First-principles data

Within hybrid DFT (HSE06), monoclinic TiPtS4 in C2/m, monoclinic is found to have a calculated energy gap of 1.12 eV.

Experiment gives unstrained TaC (fcc, Fm-3m) a density of 14.48 g/cm³. Within DFT-PBEsol, rock-salt TaC in Fm-3m (+1.5% biaxial strain in the (110) plane) is found to have a volumetric mass density of 14.36 g/cc, a mean nearest-neighbour distance of 2.226 Å, a distance from tantalum to the closest atom in its first coordination shell of 2.226 Å, a longest Ta–neighbour distance in the first coordination sphere of 2.253 Å and a relative change in the (110) interplanar spacing of -1.008 %.

orthorhombic Nb2C in Pbcn, orthorhombic (using the Mo2C cell parameters) was studied in DFT-PBE, where its mean nearest-neighbour distance equals 2.103 Å and its average distance from the Nb site to its 3 nearest neighbors equals 2.120 Å.

TiAs in P63/mmc (+1% biaxial strain in the (0001) plane) was studied in DFT-PBE, where its relative change in the (0001) interplanar spacing equals -0.893 %.

A two-dimensional crystal of SnS2 (under an in-plane biaxial strain of +0.75%) was studied in DFT (LDA), where its VBM depth below vacuum equals 6.94 eV.

monoclinic ordered W0.5Mo0.5 in P2/m, monoclinic ((001) plane strained biaxially by +3%, remaining dimensions unchanged) was studied in PET-OMAD-S (machine-learned potential), where its E(ε) − E(0) equals 50.72 meV/atom and its average in-plane stress (tensile positive) equals 16.40 GPa.

cubic CsKAgLaCl6 in F-43m, cubic was studied in optB88-vdW, where its hole effective mass mh* harmonically averaged over directions equals 0.858 m_e.

Within PBE+D3(BJ), tetragonal ordered Mg0.5Zn0.5SnO2 in P4/nmm, tetragonal (pressure: 3 GPa) is found to have a hole effective mass mh* harmonically averaged over directions of 0.684 m_e.

Within LAK, trigonal InGaNSb in P3m1, trigonal is found to have a density of states within about 0.2 eV of the Fermi energy of 0.177 states/eV per atom.

Within DFT-PBEsol, BaSrNbTiO6 in Pmmm is found to have a density of states within about 0.2 eV of the Fermi energy of 0.212 states/eV per atom.

BaCaTi2O6 in P4/mmm (on the lattice of BaSrTi2O6) was studied in DFT-PBEsol, where its calculated direct gap Eg,dir equals 2.020 eV.

tetragonal Pb2HfNbO6 in I4mm, tetragonal (pressure: 5 GPa) was studied in MACE-MPA-0 (machine-learned potential), where its mean atomic volume equals 13.9 Å3/atom.